Formula; Case; Method; Remark; Vertical CTL from q = +2 to q = +1 with respect to the In0.5Ga0.5As VBM [eV]; E(q = +1, geometry of q = +2) − E(q = +1, relaxed geometry) [eV]; Vertical CTL from q = +1 to q = +2 with respect to the In0.5Ga0.5As VBM [eV]; E(q = +2, geometry of q = +1) − E(q = +2, relaxed geometry) [eV]; ΔQ (+2/+1) [amu^½ Å]
arsenic on the gallium site near the interface of Al2O3 on cation-terminated In0.5Ga0.5As(001); IF 1, upper cation-terminated (001) In0.5Ga0.5As face against Al2O3, depth 0.6 Å in In0.5Ga0.5As, NN: 2 As, 2 O; hybrid DFT (HSE06); "one site in one model; a metastable level; not converged with the cell's size; this method missed its lab check; includes rebonding"; 1.11; 0.60; -0.10; 0.62; 6.2